MACE-MPA-0 (machine-learned potential) gives ordered Cd0.5Zn0.5Te [Pmn21, No. 31] (under biaxial strain of +2% in the (001) plane) a mean atomic volume of 34.1 Å3/atom.

r2SCAN predicts that chalcopyrite-type LiPN2 (-1.5% equibiaxial strain in (001), other strain components zero) has a me* of 0.43 mₑ.